When Ga6MnMg2 (R-3m) is calculated with Meep, on r²SCAN, the WGP ER (λ = 365 nm) is 33.9 dB and the TM transmittance of the wire-grid polarizer at 365 nm is 74 %. We ran Meep, on r²SCAN on Sc4SbS3 (P6_3/mmc) and found that its WGP ER (λ = 365 nm) is 11.5 dB and its TM transmittance of the wire-grid polarizer at 365 nm is 65 %. When Mn3FeGe2 (Ibam) is calculated with Meep, on r²SCAN, the WGP ER (λ = 365 nm) is 24.4 dB and the TM transmittance of the wire-grid polarizer at 365 nm is 65 %. We ran Meep, on r²SCAN+U with the gap of HSE06 on BiV5O10 (P1) and found that its WGP ER (λ = 365 nm) is 10.4 dB and its TM transmittance of the wire-grid polarizer at 365 nm is 76 %. We ran Meep, on r²SCAN on Ti4N5 (I4/m) and found that its WGP ER (λ = 365 nm) is 25.3 dB and its TM transmittance of the wire-grid polarizer at 365 nm is 66 %. We ran Meep, on r²SCAN on InAg2Gd (Fm-3m) and found that its WGP ER (λ = 365 nm) is 26.5 dB and its TM transmittance of the wire-grid polarizer at 365 nm is 66 %. When In4Nb2C5 (R-3m) is calculated with Meep, on r²SCAN, the WGP ER (λ = 365 nm) is 29.8 dB and the TM transmittance of the wire-grid polarizer at 365 nm is 65 %. We ran Meep, on r²SCAN on Zr6ON (R32) and found that its WGP ER (λ = 365 nm) is 25.2 dB and its TM transmittance of the wire-grid polarizer at 365 nm is 65 %. We ran Meep, on r²SCAN with the gap of HSE06 on Sn2Te5 (C2/m) and found that its WGP ER (λ = 365 nm) is 34.2 dB and its TM transmittance of the wire-grid polarizer at 365 nm is 66 %. When alpha-cobalt(II) iodide (P-3m1) is calculated with Meep, on r²SCAN+rVV10 with the gap of HSE06, the WGP ER (λ = 365 nm) is 5.2 dB and the TM transmittance of the wire-grid polarizer at 365 nm is 86 %. When Sc5Ge3 (P6_3/mcm) is calculated with Meep, on r²SCAN, the WGP ER (λ = 365 nm) is 21.4 dB and the TM transmittance of the wire-grid polarizer at 365 nm is 65 %. When HfThN2 (R-3m) is calculated with Meep, on r²SCAN, the WGP ER (λ = 365 nm) is 6.9 dB and the TM transmittance of the wire-grid polarizer at 365 nm is 75 %. When MnCs3H5 (I4/mcm) is calculated with Meep, on r²SCAN with the gap of HSE06, the WGP ER (λ = 365 nm) is 0.0 dB and the TM transmittance of the wire-grid polarizer at 365 nm is 96 %. When WTiCa2O6 (P2_1/c) is calculated with Meep, on r²SCAN+U with the gap of HSE06, the WGP ER (λ = 365 nm) is 1.0 dB and the TM transmittance of the wire-grid polarizer at 365 nm is 94 %. When ZnLa3O (Cmcm) is calculated with Meep, on r²SCAN, the WGP ER (λ = 365 nm) is 12.7 dB and the TM transmittance of the wire-grid polarizer at 365 nm is 57 %. We ran Meep, on r²SCAN on AlSc3C4 (Immm) and found that its WGP ER (λ = 365 nm) is 17.2 dB and its TM transmittance of the wire-grid polarizer at 365 nm is 66 %.